DFT results

optB86b-vdW predicts that a (010)-oriented YHOS surface in P2₁/m (9.7 Å film) has an E_vac − E_VBM of 5.08 eV.
GGA-PBEsol gives a (10-10) slab of AgAu₅ (about 9 Å thick ({11-20} on the underlying hexagonal axes), with Cu for the outermost Au) (remark: doubtful) an average DOS within approximately ±0.2 eV of the Fermi level of 0.250 states/eV per atom.
HSE gives a neutral vacant In site in InAgAuPd in P4₂/mmc (32-atom cell) an average DOS within approximately ±0.4 eV of the Fermi level of 0.285 states/eV per atom.
TASK gives a (010)-oriented ZrAuInTe₃ surface in P2₁/m (8.1 Å film) a theoretical band gap Eg of 1.04 eV.
r2SCAN+D4 predicts that an ultrathin sheet of ZnPSeS₂ in C2/m (1 layer) has an E_vac − E_CBM of 3.68 eV.
rev-vdW-DF2 gives Bi2Te2S in C2/m a bulk elastic modulus of 32 GPa.
r²SCAN predicts that a Ca substitutional on Zr in ZrBaO₃ in I4/mcm (1 in 8) has an a-axis length of 5.971 Å, a c lattice constant of 8.495 Å, a ⟨d⟩ from the doped site to its 6 NNs of 2.240 Å and a lattice volume change on a per-atom basis of 1.871 %.
GGA-PBEsol predicts that a neutral vacant Ge site (site 2 of 4) in SnSi₅C₂Ge₄ in P1 (24-atom cell, from the pure elements) has an energy of formation of -0.75 eV.
r²SCAN predicts that WMg₂SrN₄ in Pmn2₁ has a theoretical largest Eg near the Fermi energy of 3.274 eV and a theoretical energy gap between occupied and unoccupied states of 3.274 eV.
r²SCAN predicts that CuAuSi in F-43m has an a-axis length of 5.746 Å.
r2SCAN+rVV10 predicts that an ultrathin sheet of Pt₂Sn₂SSe₇ in Cm (2 layers) has a mean NN distance of 2.513 Å, a thickness between the outermost atoms of 8.822 Å and a mean spacing of neighbouring layers of 5.802 Å.
HSE predicts that Ba substituting for Ca in Sr5Ca2 in C2/m (1 in 8) has an energy of substitution of 0.03 eV.
r²SCAN predicts that a Cd substitutional on In (site 3 of 3) in In₃N₂P in Cmc2₁ (1 in 12) has an a-axis length of 3.654 Å, a b-axis lattice constant of 19.96 Å, a c lattice constant of 6.098 Å, a ⟨d⟩ from the doped site to its 2 NNs of 2.245 Å and a lattice volume change on a per-atom basis of -0.059 %.
HSE predicts that the (110) surface of Hf5Zn in P4/mmm (4.4 Å film) (remark: doubtful: it includes the strain energy of another functional's geometry) has a surface energy per unit area of 1.66 J m⁻².
HSE predicts that a Ta substitutional on W (next to 4 Ti and 10 W) in W₇Ti₂ in P-3m1 (1 in 28) has an average DOS within approximately ±0.4 eV of the Fermi level of 0.594 states/eV per atom.
TM predicts that the (010) surface of In2Al3PAs4 in Cm (4.1 Å film) has a theoretical Eg (direct) of 2.005 eV.
HSE gives a neutral Ir vacancy in SrLaIr in P3m1 (27-atom cell) an average DOS within approximately ±0.4 eV of the Fermi level of 0.496 states/eV per atom.
r2SCAN+D3(BJ) gives S substituting for Te in SbTeBr in P3m1 (1 in 9) a theoretical largest Eg near the Fermi energy of 1.049 eV and a theoretical energy gap between occupied and unoccupied states of 1.049 eV.
SevenNet-l3i5 (machine-learned potential) predicts that a (001)-oriented Ga₅MnSc₆ surface in Immm (13.9 Å film) has a surface energy per unit area of 0.83 J m⁻².
MS1 gives neutral Co on the Ir site (site 1 of 3) in Co₃Ir₅ in Cmmm (32-atom cell) an average DOS within approximately ±0.4 eV of the Fermi level of 1.076 states/eV per atom, a spin polarisation near the Fermi level of 14.35 %, a total magnetic moment per cell of 22.09 μ_B and a maximum site-projected spin moment of 1.859 μ_B.
r²SCAN predicts that the (100) surface of Li2TlMnBr6 in P-1 (15.6 Å film) has a net spin moment of 0.40 μB/atom.
r2SCAN+SOC predicts that a neutral vacant Zr site (12-fold site) in PdZr₆Te₂ in P31m (27-atom cell) has an average DOS within approximately ±0.4 eV of the Fermi level of 0.722 states/eV per atom.
HSE03 predicts that Sc4Au3In in R-3m has an average DOS within approximately ±0.4 eV of the Fermi level of 0.564 states/eV per atom.
HSE gives a (100)-oriented SnScSr surface in P4/nmm (9.5 Å film) a theoretical Eg (direct) of 0.233 eV.
GGA-PBEsol gives a Cu substitutional on Ag in AgZr₃ in Pm-3n (1 in 8) an energy of substitution of 0.23 eV.
HSE gives Cl substituting for S (next to 4 Cd) in MgCd4S2Se3 in Cm (1 in 6) a theoretical largest Eg near the Fermi energy of 1.411 eV and a theoretical energy gap between occupied and unoccupied states of 0.000 eV.
GGA-PBEsol gives a Cd substitutional on Ag (site 1 of 3) in Ag₅Pt₃ in R-3m (1 in 20) an average DOS within approximately ±0.4 eV of the Fermi level of 0.415 states/eV per atom.
r²SCAN gives a neutral vacant Nb site in AuNbZr₂ in P4/mmm (32-atom cell) an average DOS within approximately ±0.4 eV of the Fermi level of 1.007 states/eV per atom.
r²SCAN predicts that a N substitutional on O in W₄BaO₁₂ in Im-3m (1 in 24) (remark: doubtful) has an energy of substitution of 3.58 eV.
r²SCAN gives an Ir substitutional on Nb in C15 Cr₂Nb (1 in 8) an average DOS within approximately ±0.4 eV of the Fermi level of 1.028 states/eV per atom.
HSE predicts that Ag substituting for Ca in Ca2SnO4 in Pbam (1 in 8) (remark: doubtful: it includes the strain energy of another functional's geometry) has an energy of substitution of 6.90 eV.
HSE predicts that a (10-10)-oriented Sn₂GaLa₆ surface in P-62m (7.1 Å film) has an average DOS within approximately ±0.2 eV of the Fermi level of 1.075 states/eV per atom.